| formula | symmetry | functional | result |
|---|---|---|---|
| Ca₂HfSnN₄ | No. 10 | DFT-r2SCAN | B/G 1.43; v_l 6.84 km/s; transverse sound velocity 4.12 km/s; Debye sound velocity v_D 4.55 km/s; Debye temperature (Θ_D) 575 K; minimum phonon thermal conductivity 1.5 W/m-K |
| YCo₂Ni | No. 166 | DFT-r2SCAN | average QTAIM charge of Y 1.55 e; average QTAIM charge of Co -0.47 e; average QTAIM charge of Ni -0.61 e |
| La₂Au₁₇ | No. 166 | DFT-r2SCAN | average Bader volume per La atom 21.8 Å³; average Bader volume per Au atom 19.6 Å³ |
| CaScAs | No. 139 | DFT-r2SCAN | mean atomic volume 23.8 Å³ per atom |
| LaHf2Zn9 | R-3m | DFT-r2SCAN | ρ × λ (worst axis) 15.6 ×10⁻¹⁶ Ω m²; degree of transport spin polarisation -3 % |
| RbMgPuCl6 | P-31c | r2SCAN+rVV10 | total magnetic moment per atom 0.56 μ_B/atom |
| RbWOBr₄ | No. 12 | r2SCAN+U+rVV10 | compression modulus 27 GPa |
| Sr4SbBr5 | Immm | r2SCAN+rVV10 | mean atomic volume 35.7 Å³ per atom |
| Y₅Pd₄Au | No. 123 | DFT-r2SCAN | CIELAB lightness 74; CIELAB a* 7; b* (CIELAB color) 19; chroma C* 20 |
| ordered Sr₀.₅Ca₀.₅Si₂ | No. 119 | DFT-r2SCAN | calculated band-gap energy 0.00 eV |
| ZrTiSbAs | No. 186 | DFT-r2SCAN | shortest Ti–As distance 2.56 Å; shortest Zr–As distance 2.68 Å; shortest Ti–Sb distance 2.83 Å |
| LaRu₂GeP | No. 107 | DFT-r2SCAN | ΔE_f -0.97 eV per atom |
| C₁₀H₁₂N₂O₈S₂ | No. 2 | r2SCAN+rVV10 shifted to the HSE06 gap | principal refractive index at 589 nm (35° from b) 1.54; refractive index at 20° from [001] at a wavelength of 589 nm 1.75; index of refraction at 29° to the a-axis for a wavelength of 589 nm 1.77 |
| MgAg₇Al₄ | No. 164 | DFT-r2SCAN | ρ × λ (worst axis) 14.1 ×10⁻¹⁶ Ω m² |
| LaCoN | No. 131 | DFT-r2SCAN | shortest Co–N distance 1.83 Å; shortest La–N distance 2.61 Å |
| MnGe₆Se₈ | No. 148 | r2SCAN+rVV10 shifted to the HSE06 gap | static refractive index n(0) 4.88; clamped-ion dielectric permittivity ε(∞) 23.8; 589 nm refractive index 4.29; long-wavelength refractive-index anisotropy 0.255; Δn at 589 nm 1.416; direct absorption edge (α = 1 μm⁻¹) 0.26 eV |